1. amorphous HfO2 with 6.7 OH per nm², reaction C2F3O2* + H* → CF3COOH at a full inhibitor layer of CF3COOH (bound by CF3COOH + OH* → C2O2F3* + H2O; 4.2 per nm²), 1.19 nm² cell: rev-vdW-DF2//r2SCAN+rVV10 (remark: r2SCAN+rVV10 missed its lab check on layers' densities and losses; one patch of a glass that a learned potential made) activation energy E<sub>a</sub> 1.47 eV, ΔE<sub>rxn</sub> to the separated products 1.40 eV
2. clean (110) surface of tungsten, reaction Si2Cl6 → Si2Cl5* + Cl*, surface cell area 1.13 nm²: rev-vdW-DF2//r2SCAN+rVV10 (remark: r2SCAN+rVV10 missed its lab check on barriers; a lower, reacted state exists) transition-state energy relative to the adsorbed state 0.13 eV
3. Si(100)-(2×1), with one H on each dimer atom, reaction Si-H* + Ge2H6 → Si-GeH3* + GeH4, 1.18 nm² cell: optB88-vdW//r2SCAN+rVV10 (remark: r2SCAN+rVV10 missed its lab check on barriers) transition-state energy relative to the adsorbed state 2.25 eV, apparent activation energy relative to the separated reactants 1.79 eV
4. hydroxylated α-cristobalite SiO<sub>2</sub>(101) with 4.9 single silanols per nm², reaction O-AlMeCl* + NH3 → O-AlCl(NH2)* + CH4 (co-reactant's ligand exchange; following O-H* + AlMe2Cl → O-AlMeCl* + CH4; the grafted Al is bonded to one O and one OH of the surface), 1.63 nm² supercell: ωB97M-V//r2SCAN+rVV10 (remark: r2SCAN+rVV10 missed its lab check on barriers; the saddle covers only part of the step) forward reaction barrier from the adsorbed state 1.47 eV, TS energy vs. separated reactants 0.27 eV, E<sub>b</sub>,rev referenced to the adsorbed products 1.26 eV
5. Si0.5Ge0.5(100)-(2×1), with one Cl on each dimer atom, etch step (*Ge)2SiCl2 + HCl(g) → (*Ge)SiCl3 + *GeH (HCl breaking the Si-Ge back bond; once the site has reacted with 1 HCl), at the Si that starts bonded to Cl at 2.05, Cl at 2.07, Ge at 2.40 and Ge at 2.41 Å, whose 2.41 Å bond breaks, 1.22 nm² cell: HSE06-D3(BJ)//r2SCAN+rVV10 with a ωB97M-V cluster correction (remark: r2SCAN+rVV10 missed its lab check on barriers; includes the strain of a crowded layer; one random arrangement of the alloy) ΔE‡ relative to the adsorbed reactants 1.98 eV, E<sub>TS</sub> (relative to separated reactants) 1.81 eV, overall reaction barrier, taken as the greatest climb from any state to one after it 1.98 eV
6. bare TiN(100), reaction MoO2Cl2 → MoO2Cl* + Cl* (dissociative adsorption), 1.16 nm² cell: r2SCAN+rVV10 (remark: this method missed its lab check on barriers) forward reaction barrier from the adsorbed state 0.87 eV, TS energy vs. separated reactants -3.99 eV, reverse activation energy 0.26 eV
7. clean (110) surface of molybdenum, reaction AlMe3 → AlMe2* + Me* (AlMe3 = trimethylaluminium), surface cell area 1.12 nm²: RPBE//r2SCAN+rVV10 (remark: r2SCAN+rVV10 missed its lab check on barriers; a lower path may exist; a lower, reacted state exists) transition-state energy relative to the adsorbed state -0.07 eV
8. β-Si<sub>3</sub>N<sub>4</sub>(0001), surface coverage 6.0 NH<sub>2</sub> nm⁻² and 6.0 NH nm⁻², reaction N-H* + BCl3 → N-BCl2* + HCl (first ligand exchange), 1.50 nm² supercell: ωB97M-V//r2SCAN+rVV10 (remark: r2SCAN+rVV10 missed its lab check on barriers; the saddle may be that of another motion) forward reaction barrier from the adsorbed state 0.99 eV, TS energy vs. separated reactants -0.74 eV, E<sub>b</sub>,rev referenced to the adsorbed products 0.18 eV
9. H-terminated Ge(001)-(2×1) except at the reaction site, reaction Si2H6(g) → Si2H5* + H* (dissociative adsorption) at the two atoms of one dimer (bare Ge and bare Ge), 2.56 nm² supercell: HSE06-D3(BJ)//r2SCAN+rVV10 (remark: r2SCAN+rVV10 missed its lab check on barriers) forward reaction barrier from the adsorbed state 0.56 eV, TS energy vs. separated reactants -0.11 eV, reverse activation energy 1.84 eV, effective energy barrier (largest climb from any state to any later state on the path) 0.56 eV
10. bilayer-stepped 4H-SiC(0001), otherwise H-saturated, reaction PH3(g) → PH2* + H* (dissociative adsorption) at two neighbouring atoms of a step's edge (bare C and bare C), 2.62 nm² supercell: HSE06-D3(BJ)//r2SCAN+rVV10 (remark: r2SCAN+rVV10 missed its lab check on barriers; a spin crossing wasn't calculated) forward reaction barrier from the adsorbed state 0.10 eV, TS energy vs. separated reactants -1.74 eV, reverse activation energy 2.10 eV
11. OH-terminated α-Al<sub>2</sub>O<sub>3</sub>(0001) with a bridging-OH coverage of 15.3 per nm², reaction O-H* + MoOCl4 → O-MoOCl3* + HCl (first ligand exchange), 1.37 nm² supercell: rev-vdW-DF2//r2SCAN+rVV10 (remark: r2SCAN+rVV10 missed its lab check on barriers; a lower path may exist) transition-state energy relative to an intermediate 0.47 eV, TS energy vs. separated reactants -0.36 eV, reverse barrier relative to an intermediate state 0.70 eV, overall reaction barrier, maximum energy rise from any state to a subsequent state, including product desorption 0.85 eV
12. clean Si(001)-2×1, with one As atom just under the site, reaction PH3(g) → PH2* + H* (dissociative adsorption) at the two atoms of one dimer (bare Si and bare Si), 2.36 nm² cell: r2SCAN+rVV10 (remark: this method missed its lab check on barriers) forward reaction barrier from the adsorbed state 0.79 eV, TS energy vs. separated reactants -0.46 eV, reverse activation energy 1.73 eV
13. MgCl<sub>2</sub>(10-14), ligand transfer Cl* + H(Me2amd) → Me2amd* + HCl (Me2amd = N,N'-dimethylacetamidinate), which hands Me2amd to a top Mg atom (originally bonded to 5 Cl), 1.56 nm² supercell: RPBE//r2SCAN+rVV10 (remark: r2SCAN+rVV10 missed its lab check on barriers; a lower path may exist; the saddle may be that of another motion) intrinsic barrier from the adsorbed state 2.12 eV, E<sub>TS</sub> relative to the separated reactants 1.55 eV, reverse barrier height referenced to the adsorbed products 0.17 eV
14. clean (0001) surface of ruthenium, reaction C5H14NSi* + NH3 → SiMe3(NMe2) + NH2* at a full inhibitor layer of (dimethylamino)trimethylsilane (bound by SiMe3(NMe2) → SiC5H14N* + ½ H2; 1.9 per nm²), surface cell area 1.57 nm²: r2SCAN+rVV10 (remark: this method missed its lab check on layers' densities and losses) transition-state energy relative to the adsorbed state 1.57 eV, apparent activation energy relative to the separated reactants 0.74 eV, ΔE<sub>rxn</sub> (separated reactants → adsorbed products) -0.46 eV, reaction energy from the separated reactants to the separated products 0.57 eV, by-product desorption energy 1.04 eV
15. bare Cu(110), reaction aniline → NHPh* + H* (by N-H scission), 1.08 nm² cell: optB88-vdW//r2SCAN+rVV10 (remark: r2SCAN+rVV10 missed its lab check on barriers) transition-state energy relative to the adsorbed state 1.33 eV, apparent activation energy relative to the separated reactants 0.10 eV